A Cl atom (bonded to Ti of the surface) of reacted SiHCl3 (split into Cl2HSi (on O and Ti) and Cl (on Ti)) on TiO2(101) (anatase, clean surface) (adsorption density 0.86 nm⁻²) was studied in r2SCAN ΔSCF on r2SCAN+rVV10 geometries (remark: its lab check passed, but had no case like this; other products may be lower), where its core-level Cl 2p3/2 binding energy (from the vacuum level of the adsorbate-free surface, calibrated to one measured line) equals 203.21 eV.

An O atom (in Br2HHfO; bonded to H and Hf, and to Hf of the surface) of the adsorbed product of the step O-HfBr3* + H2O → O-HfBr2(OH)* + HBr (earlier: HfBr4 binds at O-H and loses Br as HBr) on hydroxylated monoclinic HfO2(-111), with 2.3 terminal OH and 2.3 bridging OH per nm² (coverage 0.76 per nm²) was studied in HSE06 ΔSCF on r2SCAN+rVV10 geometries (remark: its lab check passed, but had no case like this; the product may have lower forms), where its core-level O 1s binding energy (from the vacuum level of the adsorbate-free surface, calibrated to one measured line) equals 536.76 eV and its core-level O 1s binding-energy shift (relative to the substrate's own line) equals 1.56 eV.

the reaction Hf(N(CH3)2)(NH3)(Cp)* → Hf(N(CH3)2)(Cp)* + NH3* on Hf/N-terminated HfN(100) was studied in RPBE//rev-vdW-DF2, where its activation barrier from the adsorbed reactant equals 0.20 eV.

Within DD-PBE0 on HSE06 geometries, Cl on O's site next to Fe on Ga's site in beta-Ga2O3 (C2/m) (charge +1, spin 5/2, on the O site with 3 Ga at a mean 1.91 Å and the Ga site with 6 O at a mean 2.00 Å, about C1 symmetry, nucleus: O with 3 Ga at 1.87 to 2.13 Å and 1 Fe at 1.94 Å, 1.94 Å from the atom with the most spin) is found to have an isotropic ¹⁷O hyperfine coupling a of -11.5 MHz, an axial ¹⁷O hyperfine coupling b (A∥ = a + 2b) of -3.19 MHz, a quadrupole coupling eQVzz/h of ¹⁷O of -2.34 MHz and a net spin on the atom (in its Voronoi cell) of 0.133 electrons.